{"compound": "rhombohedral NdNi2SbO6", "space_group": "R3, No. 146", "method": "r2SCAN+U+rVV10", "density [g/cm3]": 6.79, "E_compound − E_competing phases [meV per atom]": 63}
{"compound": "orthorhombic PrCoGa2", "space_group": "Cmmm, No. 65", "method": "DFT (r2SCAN)", "density [g/cm3]": 7.27, "E_compound − E_competing phases [meV per atom]": 97, "N(EF) [per eV per atom]": 0.56}
{"compound": "monoclinic W4Ge3", "space_group": "C2/m, No. 12", "method": "DFT (r2SCAN)", "density [g/cm3]": 14.74, "E_compound − E_competing phases [meV per atom]": 116, "E_coh per atom [eV/atom]": 6.10, "N(EF) [per eV per atom]": 0.29}
{"compound": "tetragonal Mg3ZrO5", "space_group": "P4_2/mmc, No. 131", "method": "DFT (r2SCAN)", "density [g/cm3]": 3.66, "E_compound − E_competing phases [meV per atom]": 281, "E_coh per atom [eV/atom]": 5.73, "N(EF) [per eV per atom]": 0.05}
{"compound": "Ra5Pb2Te4", "space_group": "R-3m", "method": "DFT (r2SCAN)", "density [g/cm3]": 6.77, "E_compound − E_competing phases [meV per atom]": 31, "E_coh per atom [eV/atom]": 3.58, "N(EF) [per eV per atom]": 0.04}
{"compound": "monoclinic V3Se5", "space_group": "C2/c, No. 15", "method": "r2SCAN+rVV10", "density [g/cm3]": 5.64, "E_compound − E_competing phases [meV per atom]": 50, "E_coh per atom [eV/atom]": 4.45, "N(EF) [per eV per atom]": 0.41}
{"compound": "Mn2MoF7", "space_group": "C2221", "method": "r2SCAN+U", "density [g/cm3]": 4.19, "E_compound − E_competing phases [meV per atom]": 22}
{"compound": "cubic NaLi3Mo2Tc2O12", "space_group": "Pn-3, No. 201", "method": "DFT (r2SCAN)", "density [g/cm3]": 5.03, "E_compound − E_competing phases [meV per atom]": 72, "E_coh per atom [eV/atom]": 5.22}
{"compound": "rhombohedral NdTi5Sb", "space_group": "R3m, No. 160", "method": "DFT (r2SCAN)", "density [g/cm3]": 5.49, "E_compound − E_competing phases [meV per atom]": 254, "N(EF) [per eV per atom]": 0.79}
{"compound": "MgFe2O4", "space_group": "Fd-3m", "experimental value": "density 4.51 g/cm³ (spinel)", "method": "r2SCAN+U", "density [g/cm3]": 4.38}
{"compound": "hexagonal Mo5S12", "space_group": "P622, No. 177", "method": "rev-vdW-DF2", "density [g/cm3]": 2.72, "E_compound − E_competing phases [meV per atom]": 488}
{"compound": "monoclinic BaCo2NbN3", "space_group": "P2_1/c, No. 14", "method": "DFT (r2SCAN)", "density [g/cm3]": 6.25, "E_compound − E_competing phases [meV per atom]": 57, "E_coh per atom [eV/atom]": 5.32, "N(EF) [per eV per atom]": 0.15}
{"compound": "triclinic Sc8Zr3S13", "space_group": "P-1, No. 2", "method": "r2SCAN+rVV10", "density [g/cm3]": 3.89, "E_compound − E_competing phases [meV per atom]": 40, "E_coh per atom [eV/atom]": 5.94, "N(EF) [per eV per atom]": 0.39}
{"compound": "rhombohedral double perovskite Ba2BiSbO6", "method": "DFT (r2SCAN)", "density [g/cm3]": 7.41, "E_compound − E_competing phases [meV per atom]": -42, "E_coh per atom [eV/atom]": 4.83}
{"compound": "monoclinic Ba2SrAl2N4", "space_group": "P2/c, No. 13", "method": "DFT (r2SCAN)", "density [g/cm3]": 5.10, "E_compound − E_competing phases [meV per atom]": 12, "E_coh per atom [eV/atom]": 4.72}
{"compound": "tetragonal TiCrSi2", "space_group": "P4/mmm, No. 123", "method": "DFT (r2SCAN)", "density [g/cm3]": 4.88, "E_compound − E_competing phases [meV per atom]": 264, "E_coh per atom [eV/atom]": 4.66, "N(EF) [per eV per atom]": 0.39}
{"compound": "monoclinic VPdCuP2", "space_group": "P2_1/m, No. 11", "method": "r2SCAN+rVV10", "density [g/cm3]": 7.00, "E_compound − E_competing phases [meV per atom]": 34, "E_coh per atom [eV/atom]": 4.66, "N(EF) [per eV per atom]": 0.53}
{"compound": "monoclinic Mo4CrFe3Si4", "space_group": "Pm, No. 6", "method": "DFT (r2SCAN)", "density [g/cm3]": 7.55, "E_coh per atom [eV/atom]": 5.17, "N(EF) [per eV per atom]": 0.552}
{"compound": "tetragonal Co2ZrO4", "space_group": "I4_1/a, No. 88", "method": "DFT (r2SCAN)", "density [g/cm3]": 6.22, "E_compound − E_competing phases [meV per atom]": 178, "E_coh per atom [eV/atom]": 5.89}
{"compound": "GaS2", "space_group": "Pbcn", "method": "r2SCAN+rVV10", "density [g/cm3]": 3.34, "E_compound − E_competing phases [meV per atom]": 70, "E_coh per atom [eV/atom]": 3.67}
{"compound": "tetragonal Bi2NiO5", "space_group": "I4/mmm, No. 139", "method": "r2SCAN+U+rVV10", "density [g/cm3]": 9.68, "E_compound − E_competing phases [meV per atom]": 310, "N(EF) [per eV per atom]": 0.27}
{"compound": "trigonal In2O", "space_group": "P-3m1, No. 164", "experimental value": "In2O (phase not stated): density 6.99 g/cm³", "method": "DFT (r2SCAN)", "density [g/cm3]": 7.04, "E_coh per atom [eV/atom]": 3.52, "N(EF) [per eV per atom]": 0.21}
{"compound": "monoclinic Ag2VO(P2O7)", "space_group": "P2_1/c, No. 14", "method": "r2SCAN+U", "density [g/cm3]": 4.64, "E_compound − E_competing phases [meV per atom]": 0}
{"compound": "triclinic BaLaMnF7", "space_group": "P-1, No. 2", "method": "r2SCAN+U", "density [g/cm3]": 5.17, "E_compound − E_competing phases [meV per atom]": 15}
{"compound": "Ca2La2Cu3O8", "space_group": "I4/mmm", "method": "r2SCAN+U", "density [g/cm3]": 5.98, "E_compound − E_competing phases [meV per atom]": 11}
{"compound": "Fe2AlB2 MAB phase", "method": "DFT (PBEsol)", "density [g/cm3]": 6.00, "E_compound − E_competing phases [meV per atom]": 4, "N(EF) [per eV per atom]": 0.52}
{"compound": "Sc2Be2C2S", "space_group": "P63/mmc", "method": "DFT (r2SCAN)", "density [g/cm3]": 3.37, "E_compound − E_competing phases [meV per atom]": 30, "E_coh per atom [eV/atom]": 5.81}
{"compound": "hexagonal MnO", "space_group": "P6_3/mmc, No. 194", "experimental value": "MnO (Fm-3m): density 5.39 g/cm³ (single crystal, 298 K)", "method": "r2SCAN+U", "density [g/cm3]": 4.64, "E_compound − E_competing phases [meV per atom]": 16}
{"compound": "monoclinic ScTaS4", "space_group": "P2_1/c, No. 14", "system": "non-spin-polarized", "method": "r2SCAN+rVV10", "density [g/cm3]": 4.76, "E_coh per atom [eV/atom]": 5.61}
{"compound": "TiRuO4", "space_group": "P-421m", "method": "DFT (r2SCAN)", "density [g/cm3]": 5.60, "E_coh per atom [eV/atom]": 5.94}
{"compound": "orthorhombic Cu3ScO6", "space_group": "Cmmm, No. 65", "method": "r2SCAN+U", "density [g/cm3]": 5.41, "E_compound − E_competing phases [meV per atom]": 123}
{"compound": "orthorhombic Nb2VO5", "space_group": "Pca2_1, No. 29", "method": "r2SCAN+U", "density [g/cm3]": 5.72, "E_compound − E_competing phases [meV per atom]": -9}